DFT results

formula, case, theory, result
ligand-exchange intermediate for RuF₅(g) + SiH₂I₂(g) → RuF₄I(g) + SiH₂FI(g), "quartet, with both the old and the new bonds", ωB97X-D3(BJ), ruthenium–fluorine distance for the bond that the reaction cleaves 2.30 angstrom; Mayer bond order for the ruthenium–fluorine bond that undergoes cleavage in the reaction 0.17; silicon–iodine distance for the bond that the reaction cleaves 2.46 angstrom; Mayer bond order for the silicon–iodine bond that undergoes cleavage in the reaction 0.97; separation of the ruthenium and iodine atoms between which the reaction forms a bond 2.84 angstrom; Ru-I Mayer bond order (bond formed by the reaction) 0.44
the transition state of the gas-phase ligand exchange RuOF4 + AlI3 → RuOF3I + AlFI2, "singlet path, step 2 of 2", ωB97X-D3(BJ), ruthenium–fluorine distance for the bond that the reaction cleaves 2.17 angstrom; Mayer bond order for the ruthenium–fluorine bond that undergoes cleavage in the reaction 0.36; aluminum–iodine distance for the bond that the reaction cleaves 2.79 angstrom; Mayer bond order for the aluminum–iodine bond that undergoes cleavage in the reaction 0.41; separation of the ruthenium and iodine atoms between which the reaction forms a bond 2.62 angstrom; Ru-I Mayer bond order (bond formed by the reaction) 1.02